First-principles data

Compound & Space group & Theory & Remark & Maximum zone-center phonon frequency (no LO-TO splitting) [cm^-1] \\
\hline
InAu₂SnBi & C2/m, No. 12 & r²SCAN & without LO-TO splitting & 153 \\